Computed values

We ran WC on Y3Sc2AlIn2N8 (P2/m, #10) and found that its calculated Eg is 1.1 eV.
When a germanium dopant on a phosphorus site (next to 4 In) in ordered In0.5Ga0.5P0.5As0.5 (P-4m2, #115) (1 in every 8 substituted) is calculated with r2SCAN (remark: doubtful), the net magnetic moment of the simulation cell (spin only) is 0.266 μB and the maximum local spin moment is 0.065 μB.
We ran HSE06 on the (001) surface plane of HfCoGe (Pnma, #62) (14.2 Å thick film) and found that its vacuum work function is 3.7 eV.
We ran PBEsol on CdSn4Se5 (I4, #79) and found that its a-axis lattice constant is 9.307 Å and its c is 5.916 Å.
When a tin dopant on an antimony site in HfNb2Sb (Cmcm, #63) (12.5% Sn substitution) is calculated with r2SCAN, the a-axis lattice constant is 4.387 Å, the cell length b is 20.22 Å, the c is 3.619 Å, the ⟨dNN⟩ (dopant site, 9-fold coordination) is 2.928 Å and the relative change in mean atomic volume is 0.062 %.
When In2Ga4Te5Se (Cm) is calculated with r2SCAN+D3(BJ), the calculated lowest direct bandgap is 1.202 eV.
We ran PET-OMat-S (machine-learned potential) on YPd2ZnGa2 (P-3m1, #164) and found that its softest optical mode frequency at q = 0 (negative if unstable) is 83.33 cm⁻¹.
When Sr4BiTe2Br (I4/mmm) is calculated with HSE06, the calculated lowest direct bandgap is 1.666 eV.
When the (100) surface plane of ordered CdS0.5Te0.5 (Pmn2_1, #31) (8.7 Å thick film) is calculated with HSE06, the calculated lowest direct bandgap is 2.396 eV.
When a sulfur dopant on a nitrogen site in Ca2PtAuN (P4/mmm, #123) (1 in every 8 substituted) is calculated with HSE06, the substitution energy is -0.9 eV.
When the (001) surface plane of LaCo4B4 (P4_2/n, #86) (5.6 Å thick film) is calculated with HSE06, the vacuum work function is 3.8 eV.
We ran PET-OMat-S (machine-learned potential) on NbV7B8 (C2, #5) and found that its volume is 9 Å3/atom.
When TiMo3Se3Te5 (P1, #1) is calculated with HSEsol (remark: doubtful: the average over energy may be far from the value at the Fermi level itself, and can even change the other way), the near-Fermi-level density of states (DOS, window half-width ≈ 0.4 eV) is 0.299 states/eV per atom.
When an arsenic dopant on an oxygen site in hafnium germanate (I4_1/a, #88) (1 in every 16 substituted) is calculated with HSE06, the c is 11.12 Å, the average distance from the dopant atom to the nearest neighboring atom is 2.152 Å and the relative change in mean atomic volume is 11.83 %.
When the (11-20) surface plane of SrZn2F6 (P-31m, #162) (10.6 Å thick film) is calculated with optB88-vdW (remark: doubtful: it includes the strain energy of another functional's geometry), the surface energy is 0.7 J/m2.
We ran HISS+SOC on CaMgLaAg (P4mm, #99) and found that its calculated Eg is 0.0 eV.